r²SCAN+U run on MnV(PO4)2F2 (P-1) finished: electron occupation of the 3d subshell per manganese atom = 4.8, VBM-referenced center of mass of the occupied Mn 3d partial DOS = -2.97 eV, electron occupation of the 3d subshell per vanadium atom = 2.7, VBM-referenced center of mass of the occupied V 3d partial DOS = -4.56 eV, electron occupation of the 3p subshell per phosphorus atom = 1.0, VBM-referenced center of mass of the occupied P 3p partial DOS = -5.22 eV
r²SCAN+rVV10 run on BaAu2SnS4 (C2221) finished: electron occupation of the 5p subshell per barium atom = 6.0, VBM-referenced center of mass of the occupied Ba 5p partial DOS = -12.99 eV, electron occupation of the 5d subshell per gold atom = 9.6, VBM-referenced center of mass of the occupied Au 5d partial DOS = -3.55 eV, electron occupation of the 5s subshell per tin atom = 1.2, VBM-referenced center of mass of the occupied Sn 5s partial DOS = -8.86 eV
r2SCAN run on V3Ni2Pd2As4 (Pm) finished: electron occupation of the 3d subshell per vanadium atom = 3.9, centre of gravity of the occupied V 3d states with respect to the Fermi energy = -1.89 eV, electron occupation of the 3d subshell per nickel atom = 8.8, centre of gravity of the occupied Ni 3d states with respect to the Fermi energy = -2.56 eV, electron occupation of the 4d subshell per palladium atom = 9.1, centre of gravity of the occupied Pd 4d states with respect to the Fermi energy = -3.95 eV
r²SCAN+rVV10 run on Na2PaI8 (C2/m) finished: electron occupation of the 6d subshell per protactinium atom = 2.8, electron occupation of the 5f subshell per protactinium atom = 1.7, centre of gravity of the occupied Pa 5f states with respect to the Fermi energy = -2.12 eV, electron occupation of the 5p subshell per iodine atom = 5.2, centre of gravity of the occupied I 5p states with respect to the Fermi energy = -2.50 eV
r2SCAN run on LaTiO3Br (C2/m) finished: electron occupation of the 5d subshell per lanthanum atom = 1.2, VBM-referenced center of mass of the occupied La 5d partial DOS = -2.14 eV, electron occupation of the 4f subshell per lanthanum atom = 0.2, VBM-referenced center of mass of the occupied La 4f partial DOS = -1.24 eV, electron occupation of the 3d subshell per titanium atom = 1.9, VBM-referenced center of mass of the occupied Ti 3d partial DOS = -2.72 eV
r2SCAN run on Y2PdAu (Amm2) finished: electron occupation of the 4d subshell per yttrium atom = 2.0, centre of gravity of the occupied Y 4d states with respect to the Fermi energy = -2.30 eV, electron occupation of the 4d subshell per palladium atom = 9.3, centre of gravity of the occupied Pd 4d states with respect to the Fermi energy = -3.27 eV, electron occupation of the 5d subshell per gold atom = 9.5, centre of gravity of the occupied Au 5d states with respect to the Fermi energy = -5.40 eV
r2SCAN run on Rb2Mo9S11 (R-3c) finished: electron occupation of the 4p subshell per rubidium atom = 6.0, centre of gravity of the occupied Rb 4p states with respect to the Fermi energy = -11.22 eV, electron occupation of the 4d subshell per molybdenum atom = 5.1, centre of gravity of the occupied Mo 4d states with respect to the Fermi energy = -2.51 eV, electron occupation of the 3p subshell per sulfur atom = 4.5, centre of gravity of the occupied S 3p states with respect to the Fermi energy = -3.58 eV
r²SCAN+rVV10 run on CuNb2Se4S2 (C2/m) finished: electron occupation of the 3d subshell per copper atom = 9.5, centre of gravity of the occupied Cu 3d states with respect to the Fermi energy = -3.71 eV, electron occupation of the 4d subshell per niobium atom = 4.0, electron occupation of the 4p subshell per selenium atom = 4.3, centre of gravity of the occupied Se 4p states with respect to the Fermi energy = -3.18 eV, electron occupation of the 3p subshell per sulfur atom = 4.4
r²SCAN+rVV10 run on FrP5 (Pmc21) finished: electron occupation of the 3p subshell per phosphorus atom = 3.5, VBM-referenced center of mass of the occupied P 3p partial DOS = -3.41 eV
r2SCAN run on Zr3N (Cmme) finished: electron occupation of the 4d subshell per zirconium atom = 2.9, centre of gravity of the occupied Zr 4d states with respect to the Fermi energy = -1.80 eV, electron occupation of the 2p subshell per nitrogen atom = 4.1, centre of gravity of the occupied N 2p states with respect to the Fermi energy = -4.98 eV
r2SCAN run on Zr2NiRuBi2 (I-42d) finished: electron occupation of the 6s subshell per bismuth atom = 1.6, VBM-referenced center of mass of the occupied Bi 6s partial DOS = -11.50 eV, electron occupation of the 6p subshell per bismuth atom = 3.6, VBM-referenced center of mass of the occupied Bi 6p partial DOS = -3.35 eV
r²SCAN+rVV10 run on C12H8Cl6O2 (P-1) finished: electron occupation of the 2p subshell per carbon atom = 2.6, VBM-referenced center of mass of the occupied C 2p partial DOS = -5.10 eV, electron occupation of the 1s subshell per hydrogen atom = 0.7, VBM-referenced center of mass of the occupied H 1s partial DOS = -5.23 eV, electron occupation of the 2p subshell per oxygen atom = 4.4, VBM-referenced center of mass of the occupied O 2p partial DOS = -3.50 eV
r²SCAN+rVV10 run on K5AuO2I2 (Pbam) finished: electron occupation of the 3p subshell per potassium atom = 6.0, VBM-referenced center of mass of the occupied K 3p partial DOS = -13.89 eV, electron occupation of the 5d subshell per gold atom = 9.4, VBM-referenced center of mass of the occupied Au 5d partial DOS = -3.15 eV, electron occupation of the 2p subshell per oxygen atom = 5.2, VBM-referenced center of mass of the occupied O 2p partial DOS = -1.60 eV
r2SCAN run on TiSn7O16 (Immm) finished: electron occupation of the 2p subshell per oxygen atom = 5.0, VBM-referenced center of mass of the occupied O 2p partial DOS = -2.50 eV
r2SCAN run on Y8Ga3Se4S (R-3m) finished: electron occupation of the 4d subshell per yttrium atom = 2.0, centre of gravity of the occupied Y 4d states with respect to the Fermi energy = -2.77 eV, electron occupation of the 4s subshell per gallium atom = 1.2, centre of gravity of the occupied Ga 4s states with respect to the Fermi energy = -6.02 eV, electron occupation of the 4p subshell per gallium atom = 2.5, centre of gravity of the occupied Ga 4p states with respect to the Fermi energy = -1.17 eV
r2SCAN run on Sr2Cu4SnAs3 (P-4m2) finished: electron occupation of the 4s subshell per arsenic atom = 1.7, centre of gravity of the occupied As 4s states with respect to the Fermi energy = -11.17 eV, electron occupation of the 4p subshell per arsenic atom = 4.3, centre of gravity of the occupied As 4p states with respect to the Fermi energy = -3.28 eV
r2SCAN run on Cs2YHg3F12 (R-3m) finished: electron occupation of the 2p subshell per fluorine atom = 5.7, centre of gravity of the occupied F 2p states with respect to the Fermi energy = -2.54 eV
r2SCAN run on LaFe2Si (R-3m) finished: electron occupation of the 5d subshell per lanthanum atom = 2.2, centre of gravity of the occupied La 5d states with respect to the Fermi energy = -2.00 eV, electron occupation of the 4f subshell per lanthanum atom = 0.2, centre of gravity of the occupied La 4f states with respect to the Fermi energy = -1.44 eV, electron occupation of the 3d subshell per iron atom = 6.9, centre of gravity of the occupied Fe 3d states with respect to the Fermi energy = -2.13 eV
r2SCAN run on Y2Ru4IrB4 (Fmmm) finished: electron occupation of the 2p subshell per boron atom = 2.4, centre of gravity of the occupied B 2p states with respect to the Fermi energy = -3.80 eV
r2SCAN run on MgWO4 (magnesium tungsten oxide) (C2/c) finished: electron occupation of the 5d subshell per tungsten atom = 3.0, VBM-referenced center of mass of the occupied W 5d partial DOS = -4.01 eV, electron occupation of the 2p subshell per oxygen atom = 5.0, VBM-referenced center of mass of the occupied O 2p partial DOS = -2.30 eV
r2SCAN run on WSb2O6 (P21) finished: electron occupation of the 2p subshell per oxygen atom = 4.9, VBM-referenced center of mass of the occupied O 2p partial DOS = -3.29 eV
r²SCAN+rVV10 run on NaY2PaS6 (R3) finished: electron occupation of the 4d subshell per yttrium atom = 1.7, electron occupation of the 6d subshell per protactinium atom = 2.7, electron occupation of the 5f subshell per protactinium atom = 1.7, VBM-referenced center of mass of the occupied Pa 5f partial DOS = -0.74 eV, electron occupation of the 3p subshell per sulfur atom = 4.6, VBM-referenced center of mass of the occupied S 3p partial DOS = -1.29 eV
r²SCAN+rVV10 run on Rb2MoO2S2 (C2/c) finished: electron occupation of the 4p subshell per rubidium atom = 6.0, VBM-referenced center of mass of the occupied Rb 4p partial DOS = -9.66 eV, electron occupation of the 4d subshell per molybdenum atom = 4.1, VBM-referenced center of mass of the occupied Mo 4d partial DOS = -3.95 eV, electron occupation of the 2p subshell per oxygen atom = 4.8, VBM-referenced center of mass of the occupied O 2p partial DOS = -3.22 eV
r2SCAN run on Y4ZnN3 (P63/mmc) finished: electron occupation of the 4d subshell per yttrium atom = 1.7, centre of gravity of the occupied Y 4d states with respect to the Fermi energy = -2.88 eV, electron occupation of the 3d subshell per zinc atom = 10, centre of gravity of the occupied Zn 3d states with respect to the Fermi energy = -7.04 eV, electron occupation of the 2p subshell per nitrogen atom = 4.2, centre of gravity of the occupied N 2p states with respect to the Fermi energy = -3.41 eV